DFT results

r²SCAN+rVV10 gives potassium amide (001) (No. 11) (2 H termination above N) an outward relaxation of surface H atoms relative to the slab center of 0.01 angstrom.